Computed values

With DFT (PBEsol), we obtain for GeSi3C3Sn [P3m1, #156] a near-Fermi-level density of states (DOS, window half-width ≈ 0.4 eV) of 0.185 states/eV per atom.
With DFT (PBE), we obtain for a neutral Ti-on-Al antisite (site 2 of 4) in Ti3Al5 [Pmmm] (32-atom cell) a near-Fermi-level density of states (DOS, window half-width ≈ 0.4 eV) of 0.699 states/eV per atom.
Calculations on CoNiCuAl3 [C2, #5] with BLYP yield a near-Fermi-level density of states (DOS, window half-width ≈ 0.4 eV) of 0.410 states/eV per atom.
Calculations on Zn substituting for Pt (Zn(Pt)) (6-fold site) in BaPt5 [P6/mmm, #191] (3.33% Zn) with vdW-DF (remark: doubtful: the average over energy may be far from the value at the Fermi level itself, and can even change the other way) yield a near-Fermi-level density of states (DOS, window half-width ≈ 0.4 eV) of 0.712 states/eV per atom.